TASK predicts that an O vacancy with added N near the interface of SiO2 on Si0.5Ge0.5(001) strained to Si (0.3 Å deep in Si0.5Ge0.5, measured from interface 1) (remark: one site in one model; shallow levels aren't counted) has a charge state with the lowest formation energy at every Fermi level in the Si0.5Ge0.5 gap of -1 e.